Simulation summary

Crystal & Symmetry & Case & Theory & Remark & Result \\
\hline
amorphous mixed oxide of indium, gallium and zinc in the atomic proportions 2:1:1 & - & O atom (bonded to 4 In at 2.14 to 2.38 Å), defect-free, quenched sample 8 & r²SCAN & such values missed their lab check; a learned potential made the glass & ¹⁷O QCC (C_Q) 2.85 MHz; electric field gradient asymmetry parameter 0.74 \\
CH3-saturated Si(111), one CH3 per top Si & - & one impact of a neutral 50 eV Ar atom, incident along the normal, aimed at a point 0.1 Å from the highest Si atom, on a line that passes 0.96 Å from H 2.3 Å above the top and 0.99 Å from H 2.3 Å above the top, slab at 0 K, at the moment of the greatest force on the projectile & PBEsol on r2SCAN geometries & not checked against measurements; one trajectory, not a mean & potential energy referenced to the undisturbed surface and a distant projectile 12.02 eV \\
(100)-oriented Si0.5Ge0.5 with a 2×1 surface whose dimer atoms each carry one Cl & - & etch step (*Ge)GeCl3 + HCl(g) → *GeH + GeCl4(g) (HCl breaking the last Ge-Ge back bond; once the site has reacted with 2 Cl2), at the Ge that starts bonded to Cl at 2.17, Cl at 2.17, Cl at 2.18 and Ge at 2.57 Å, whose 2.57 Å bond breaks, 1.22 nm² cell & HSE06-D3(BJ)//r2SCAN+rVV10 with a ωB97M-V cluster correction & not checked against measurements; includes the strain of a crowded layer; one random arrangement of the alloy & adsorption energy ΔE_ads of the unreacted species (more negative = more strongly bound) -0.20 eV \\
gallium monoarsenide & - & palladium-on-gallium substitution, charge -1, spin 1, about C3v symmetry, nucleus: As with 3 Ga at 2.42 to 2.45 Å and 1 Pd at 2.44 Å, 2.44 Å from the atom with the most spin, mean of 3 alike & PBEsol on HSE06 geometries & the ground state is unsure; sensitive to the k-mesh & ⁷⁵As NQCC -20.3 MHz; site spin magnetisation (Voronoi-cell integration) 0.196 electrons \\
gaseous Mg(OiPr)2 & - & name: diisopropoxomagnesium & binary-encounter-Bethe (BEB) theory on G0W0 levels//ωB97X-D3(BJ) & not checked against measurements & kiz (Maxwellian, Te = 2 eV) 5.7e-16 m³/s; kiz (Maxwellian, Te = 3 eV) 4.7e-15 m³/s; kiz (Maxwellian, Te = 5 eV) 3.1e-14 m³/s; kiz (Maxwellian, Te = 10 eV) 1.7e-13 m³/s \\
tetragonal BaTiO3 & P4mm & Y on Ti's site & DD-RSH-CAM & the perfect host is probably unstable at 0 K; a charge may not be stable; the carriers may be the host's own; set by a bond between the host's own atoms, which hardly bind the guest; this method missed its lab check & donor level (1+/0) above Ev 0.92 eV; donor level (1+/0) below Ec 3.40 eV \\
hexagonal lanthanum sesquioxide & - & vacancy on the oxygen sublattice next to an aluminum-on-lanthanum substitution, charge -1, spin 1/2, on the O site with 4 La at a mean 2.39 Å, about Cs symmetry, nucleus: La with 7 O at 2.36 to 2.77 Å, 4.01 Å from the atom with the most spin, mean of 2 alike & PBEsol on HSE06 geometries & - & site spin magnetisation (Voronoi-cell integration) 0.004 electrons \\
the gas-phase protolysis BCl3 + HBr → BBrCl2 + HCl & - & - & ωB97X-D3(BJ) & - & d(B–Br) of the new bond in the first product 1.90 Å; B–Br Mayer bond order in the first product (new bond) 1.34; q_B (Hirshfeld, product 1) 0.14 e; newly formed H–Cl bond distance in product 2 1.28 Å; H–Cl Mayer bond order in the second product (new bond) 0.99 \\
α-cristobalite SiO2(101) surface with 4.9 single silanol groups per nm² & - & loss peak (mostly the O-H stretch of weakly hydrogen-bonded OH bonded to Si; the lower in wavenumber of 2 such) in the infrared difference spectrum (after less before, reacting groups only, field normal to the surface, 20 cm-1 line width) of the step O-H* + Ru(EtCp)(dmpd) → O-Ru(dmpd)* + EtCpH (dmpd = 2,4-dimethylpentadienyl), 1.6 nm² cell & r2SCAN+rVV10 & not checked against measurements; the product may have lower forms & infrared (IR) absorption intensity lost per simulation cell, as for one line of the same height 18 km/mol \\
gas-phase silylation Mo((CH3)3CN)2Cl2 + SiH4 → Mo((CH3)3CN)2(SiH3)Cl + HCl & - & - & ωB97X-D3(BJ) & - & reacting Mo-Cl bond length in reactant 1 2.29 Å; first-reactant Mayer bond order for the Mo–Cl bond that undergoes reaction 0.93; first reactant's Hirshfeld charge on molybdenum 0.70 e; length of the reacting H–Si bond in the second reactant 1.48 Å; Mayer bond order of the second reactant's reacting hydrogen–silicon bond 0.96 \\
hexagonal elemental ruthenium & P6_3/mmc & substitutional-interstitial Ni-O pair (Ni on the Ru site), 96-site supercell, 1.75 Å apart, sharing no host neighbours, O beside 3 Ru & RPBE on rescaled r2SCAN geometries & not checked against measurements & pair binding energy (positive when binding is favorable) 0.620 eV \\
fluorinated wurtzite ZnO(10-10), with 11.9 F per nm² & - & surface Zn atom (bonded to 3 F and O, and to Cl of the adsorbate; 1.3 Å below the adsorbate-free surface's top heavy atom) beside intact adsorbed MoO2Cl2, coverage 0.75 per nm² & HSE06 ΔSCF on r2SCAN+rVV10 geometries & its lab check passed, but had no case like this; the surface is metastable, as it has a lower form; partly dissociated, with a bond stretched by over 18%; at best metastable, as a reacted form is lower; a bond of the surface opens & Zn 2p3/2 BE shift from the substrate signal 0.37 eV \\
magnesium monoxide & - & vacancy on the magnesium sublattice next to a titanium-on-magnesium substitution, charge -1, spin 1/2, about Cs symmetry, nucleus: O with 1 Ti at 1.95 Å and 4 Mg at 2.01 to 2.15 Å, 1.95 Å from the atom with the most spin & HSE & - & isotropic hyperfine parameter a for ¹⁷O 3.32 MHz; ¹⁷O anisotropic HFCC A_aniso (A∥ = A_iso + 2A_aniso) -0.93 MHz; CQ(¹⁷O) 1.43 MHz; asymmetry parameter η 0.04; site spin magnetisation (Voronoi-cell integration) -0.002 electrons; integrated s spin density inside the atomic PAW sphere -0.001 electrons \\
gallium monophosphide & - & zinc-on-gallium substitution next to an oxygen-on-phosphorus substitution, charge -1, spin 1/2, about Cs symmetry, nucleus: Zn with 1 O at 2.12 Å and 3 P at 2.38 to 2.40 Å, part of the defect, 3.61 Å from the atom with the most spin & PBEsol on HSE06 geometries & this charge is never the stable one & eQV_zz/h (⁶⁷Zn) 9.46 MHz; site spin magnetisation (Voronoi-cell integration) 0.024 electrons \\
reaction TiCpCl3* → TiCpCl2* + Cl* on Al-terminated Al3Ti(110) precovered with 7.1 CH3 per nm² & - & 1.4 nm² cell & r2SCAN+rVV10//rev-vdW-DF2 & the same calculation in rev-vdW-DF2 missed its lab check on clean surfaces' barriers; an adsorbed state may be short-lived; the layer has a lower arrangement that the search missed; the saddle has no imaginary mode on a rigid slab; the program warned about an electronic state; the search may have missed a lower arrangement of the layer; the layer is metastable & transition-state energy relative to the adsorbed reactant 0.75 eV \\
amorphous mixed oxide of indium, gallium and zinc in the atomic proportions 5:1:6 & - & In atom (neighbours O at 2.17, 2.18, 2.19, 2.21 and 2.31 Å; nearest metal Ga at 2.91 Å; 2.02 Å from the defect) at an O vacancy holding one H (charge 0; as H on metal; the missing O was bonded to 1 In, 1 Ga and 2 Zn; nearest metals Ga at 1.6 Å, In at 2.0 Å, Zn at 2.6 Å, Zn at 2.7 Å and Zn at 2.7 Å) & LAK on r2SCAN geometries & not checked against measurements; a learned potential made the glass; it may ionize in a larger cell; the isotropic part lacks core polarization; this form is never the stable one in HSE06 & isotropic ¹¹⁵In HFCC 1608 MHz; ¹¹⁵In HFCC (smallest-magnitude principal component) 1550 MHz; intermediate-magnitude principal value of the ¹¹⁵In hyperfine tensor 1550 MHz; ¹¹⁵In A-tensor principal value (largest by absolute value) 1725 MHz \\
an antiparallel bilayer of CaI2 midway between AbC AcB and AbC BaC stacking & - & sites lettered from the bottom, anions in capitals & r2SCAN+rVV10 & not checked against measurements & stacking energy ΔE_stack relative to the AbC AcB registry 15.79 meV per unit cell; vdW gap d_vdW (atomic plane to atomic plane) 3.625 Å \\
α-Al2O3 & R-3c & Hf on Al's site next to Hf on Al's site, charge +1, spin 1/2, about D3 symmetry, nucleus: Hf with 6 O at 2.01 to 2.15 Å, part of the defect and with the most spin, mean of 2 alike & r2SCAN on HSE06 geometries & - & site spin magnetisation (Voronoi-cell integration) 0.335 electrons \\
amorphous Ga-Zn oxide (Ga:Zn = 1:1) & - & Zn atom (with a share of the trapped electrons; neighbours O at 1.88, 2.09 and 2.23 Å; nearest metal Ga at 2.34 Å; 1.87 Å from the defect) at an O vacancy (charge 0; the missing O was bonded to 2 Ga and 1 Zn; nearest metals Ga at 1.4 Å, Zn at 1.9 Å, Ga at 2.0 Å, Ga at 3.3 Å and Ga at 3.4 Å) & r2SCAN ΔSCF & not checked against measurements; a learned potential made the glass & Zn 2p core-level shift (CLS) from the mean Zn binding energy in the pristine film -0.37 eV \\
single cobalt atom on the (100) face of iron & - & - & transition-state theory on r2SCAN+rVV10 with RPBE's prefactor & this method missed its lab check on barriers; the prefactor is assumed, and may be tenfold off & adatom-surface atom exchange rate per path at 25 °C 1.5e-07 s⁻¹; adatom-surface atom exchange rate per path at 100 °C 0.0012 s⁻¹; adatom-surface atom exchange rate per path at 250 °C 35 s⁻¹; adatom-surface atom exchange rate per path at 400 °C 10000 s⁻¹ \\
a 4-atom Pt cluster on θ-TaN(0001), with a full layer of NH in the places of the next N & - & unreacted with the surface & r2SCAN+rVV10 & this method missed its lab check; a lower flat form between the capping groups may have been missed; a larger cell may hold a lower, longer shape; rests on an intact structure that is metastable against reacting with the surface; the program warned about an electronic state; the slab's magnetism may be an artefact; an idealized termination & E_upright/heaped − E_flat -1.34 eV \\
4H-carborundum & - & osmium-on-silicon substitution, 4H polytype, charge +2, spin 1, on the quasi-cubic site of Si, about C3v symmetry, nucleus: Os with 4 C at 1.94 Å, part of the defect and with the most spin & PBEsol on HSE06 geometries & transition-metal guests' couplings missed their lab check; the orbital term is left out, and may be large; the isotropic part lacks core polarization & ¹⁸⁹Os anisotropic hyperfine parameter b (A∥ = a + 2b) 4.31 MHz \\
H-covered C(110) diamond & - & neutral P atom on C's site, 1.07 nm² cell & r2SCAN+rVV10 & a carrier lies partly on the slab's underside; its electronic state is in doubt & Bader charge of P in the second atomic layer 3.13 e; third-layer P Bader charge 3.20 e; Bader charge of the P atom in the fourth atomic layer 3.22 e; Bader charge of the P atom in the fifth atomic layer 3.23 e \\
isolated slab of 6 cation layers cleaved from bulk brookite TiO2 parallel to (001) & - & indexed on a 9.2 × 5.4 × 5.1 Å cell, with 1 × (3 O replaced by 2 N) on each face per 50 Å² cell & PBEsol on r2SCAN+rVV10 geometries & not checked against measurements & specific surface energy (mean of both faces, relative to the crystal and free NH3 and H2O at 0 K) 2.31 J/m^2; ΔE per 3 O → 2 N substitution (vs. bare film, NH3 in, H2O out, negative if favorable) 3.980 eV; size of the vacuum-level shift from one face to the other 0.00 eV \\